{"compound": "Y3MgH4", "space_group": "P-3m1", "method": "GGA-PBE", "calculated band gap Eg [eV]": 0.00}
{"compound": "perovskite KVF3", "space_group": "Pm-3m", "method": "spin-polarised G0W0 from HSE06", "height of the lowest empty d state above the conduction band bottom from one-shot GW on top of HSE06 [eV]": 2.35}
{"compound": "ZrPd2Si2", "space_group": "I4/mmm", "system": "(112) surface", "method": "r²SCAN", "work function Φ [eV]": 4.65}
{"compound": "Rb2Mn3Cl12", "space_group": "Fmmm", "method": "GGA-PBE", "average volume per atom [Å3/atom]": 28.1}